{"formula": "4H-silicon carbide", "case": "Cl-P pair (Cl(C)–P(Si)), lowest-energy configuration for each charge state", "xc": "hybrid DFT (HSE06)", "remark": "a charge isn't stable at this strain; not checked against measurements", "ε(+1/0) − E_VBM at +2% biaxial (001) strain [eV]": 2.304}
{"formula": "α-Al2O3", "sg": "R-3c", "case": "F on O's site next to Zr on Al's site, in its lowest form at each charge", "xc": "hybrid DFT (HSE06)", "remark": "the spin is unsure; the supercell may bias an open shell's anisotropy; a charge isn't stable at this strain; not checked against measurements", "ε(0/-1) − E_VBM at +2% biaxial (001) strain [eV]": 6.087}
{"formula": "rutile germanium oxide", "sg": "P42/mnm", "case": "Pt substituting for Ge (Pt(Ge)), lowest-energy configuration for each charge state", "xc": "hybrid DFT (HSE06)", "remark": "the supercell may bias an open shell's anisotropy; it may have changed its form; not checked against measurements", "ε(+1/0) − E_VBM at +2% biaxial (001) strain [eV]": 0.518}
{"formula": "wurtzite GaN", "sg": "P63mc", "case": "Al on Ga's site next to interstitial N, in its lowest form at each charge", "xc": "hybrid DFT (HSE06)", "remark": "it may have changed its form; not checked against measurements", "ε(0/-1) − E_VBM at +2% biaxial (001) strain [eV]": 2.197}